Computed values

Task: estimate the r2SCAN meta-GGA result for tetragonal lead(II) oxide [P4/nmm].
Answer: net magnetization 0.00 μ_B/atom